First-principles data

ordered Mg$_{0.5}$Zn$_{0.5}$Cl$_{2}$ (No. 12), 2D slab, 1-layer slab by PBE+D3(BJ) → mean NN distance 2.481 Å, thickness excluding van der Waals radii 2.781 Å, a-axis lattice constant 3.585 Å, lattice parameter b 12.40 Å
niobium carbide(10-10) (No. 194), film thickness 10.7 Å by DFT (PBEsol) → surface energy 2.9 J/m²; vs observed: NbC (Fm-3m): mean surface energy 2.35 J/m²